DFT results

crystal  symmetry  system  observed  functional  remark  result
ZrSn3S5Se3  R3m  -  -  DFT-HSE06  -  calculated band gap E_g 1.1 eV
BaGeO3  R-3  +1% biaxial strain in the (11-20) plane  unstrained BaGeO3 (hexagonal): refractive index 1.678 (at 589 nm, least principal value)  HSE06+BSE  -  refractive index n at 589 nm with electron-hole interaction 2.077
ordered Hf2.5Ti0.5MoGa2  Cm  -  -  DFT-PBEsol  -  bulk modulus B_0 145 GPa
SrPt2Cu3  P6/mmm  -  -  DFT-HSE06  -  ΔE_f -0.4 eV/atom
BaSr2NiSi2O8  P-3m1  -  -  DFT-r2SCAN  doubtful  electron band mass 4.30 m₀
Ga2Al3BN2As4  Cm  -  -  DFT-HSE06  -  electronic density of states near the Fermi level (within about 0.4 eV) 0.042 states/eV per atom
Li2HfBr2I4  C2/m  -  -  DFT-PBEsol  doubtful  electron band mass 1.02 m₀
SrCa4CdSe6  C2/m  -3.6% biaxial strain in the (010) plane  -  r2SCAN+SOC  -  volume 25 Å^3/atom
Ba2CN2BrI  Cm  -  -  LAK  -  calculated min. direct gap 4.272 eV
Ba2Te2SeS  P1  -  -  DFT-HSE06  without LO-TO splitting  highest phonon wavenumber at q = 0 (without LO–TO splitting) 312 cm^-1
B2PSb  R3m  -  -  OFR2  -  volume 15 Å^3/atom
PbSe2O6  P2_1/c  -  -  DFT-PBEsol  -  average electronic part of the relative permittivity 4.624; directionally averaged long-wavelength refractive index 2.150
Ba2TiOS3  Immm  on the lattice of Ba2HfOS3  -  DFT-r2SCAN  -  mean NN distance 2.556 Å; average nearest-neighbor distance at the 2-coordinate Ti site 2.071 Å
PtAu2In  I-4m2  -  -  AM05  -  ΔE_f -0.2 eV/atom
ordered Ga0.75Al0.25P0.25As0.75  Pmm2  +0.75% [010] uniaxial strain  -  DFT-r2SCAN  -  longest As bond length in the first coordination shell 2.452 Å; mean transverse normal strain -0.169 %
HfPbGe2O8  Pmmm  -  -  PET-MAD-S 1.6 (machine-learned potential)  -  volume 11 Å^3/atom
CsK3AuCl3  Pm-3m  (111)-plane biaxial strain: -3%  -  DFT-r2SCAN  -  volume 35 Å^3/atom
ScInNb2O8  P2  -  -  mBJ  doubtful  electron band mass 2.56 m₀
NaAlSnO4  I-4  -  -  DFT-PBEsol  -  wavenumber of the lowest-lying optical phonon at the Brillouin zone centre (negative if imaginary) 136.4 cm^-1
CuAu-ordered copper indium sulfide  -  (110)-plane biaxial strain: +1.5%  -  DFT (LDA)  -  wavenumber of the lowest-lying optical phonon at the Brillouin zone centre (negative if imaginary) 63.66 cm^-1
Ge2Sn4SiC  Amm2  -  -  PET-MAD-S 1.6 (machine-learned potential)  doubtful: the cell and its end members may not have kept one structure  alloy formation enthalpy from the Amm2 parent compounds Ge2Si5C and Ge2Sn5C -4.804 meV/atom
HfTa2N  P4/nmm  -  -  DFT-PBEsol  -  wavenumber of the lowest-lying optical phonon at the Brillouin zone centre (negative if imaginary) 71.67 cm^-1
GeSn6C  P3m1  +1.2% biaxial strain in the (0001) plane  -  PET-MAD-S 1.6 (machine-learned potential)  -  volume 29 Å^3/atom
ordered Mg0.5Cd0.5GeP2  I-4  -  -  DFT-PBEsol  -  elastic constant C13 57.61 GPa; elastic constant C33 89.58 GPa; elastic constant C44 45.99 GPa; Poisson's ratio (Voigt–Reuss–Hill average) 0.297; longitudinal acoustic velocity (polycrystalline average) 5.501 km/s; transverse acoustic velocity v_T in polycrystalline form 2.957 km/s